Simulation summary

Compound; Space group; Case; Functional; Remark; A(¹⁹⁷Au) principal value (smallest in magnitude) [MHz]; Intermediate-magnitude principal value of the ¹⁹⁷Au hyperfine tensor [MHz]; A(¹⁹⁷Au) principal value (largest in magnitude) [MHz]; ¹⁹⁷Au isotropic hyperfine coupling from core spin polarization [MHz]
bixbyite In₂O₃; Ia3̄; gold at the indium position, charge +1, spin 1/2, on the In site with 6 O at a mean 2.18 Å, about Ci symmetry, nucleus: Au with 6 O at 2.03 to 2.27 Å, part of the defect and with the most spin; HSE06; "transition-metal guests' couplings missed their lab check; this charge is never the stable one; the orbital term is left out, and may be large"; -10.5; -55.3; -65.1; -69.7